decomposition of *SiH(CH3)3 to *SiH(CH3)2 and *CH3 on (CH3)3CN-modified Mo(110) ((CH3)3CN coverage 2.9 nm⁻²), 1.75 nm² of surface per periodic cell by RPBE//rev-vdW-DF2 (remark: only an estimate, as no saddle converged) → E_TS − E(gas-phase reactant) 2.78 eV
reaction RhCp(CO)2* → Rh(CO)2* + (Cp)* on Rh(211) precovered with 7.9 NH per nm², 1.78 nm² of surface per periodic cell by rev-vdW-DF2 (remark: this method missed its lab check on clean surfaces' barriers) → E_TS − E(gas-phase reactant) -1.94 eV
reaction Ru(CH3)Cp(CO)2* → RuCp(CO)2* + CH3* on Ru(0001) precovered with 10.1 O per nm², 1.59 nm² of surface per periodic cell by rev-vdW-DF2 (remark: this method missed its lab check on clean surfaces' barriers; any barrier to entering the layer is left out) → E_TS − E(gas-phase reactant) -0.07 eV
reaction Ir(EtCp)(chd)* → Ir(cyclo[CH2CHCHCHCHCH])(EtCp)* + H* on Ir(111) precovered with 5.6 NH per nm², 1.61 nm² cell, chd: 1,3-cyclohexadiene by RPBE//rev-vdW-DF2 (remark: counts from the reactant's rearranged layer; the search may have missed a lower arrangement of the layer; any barrier to entering the layer is left out) → E_TS − E(gas-phase reactant) 1.94 eV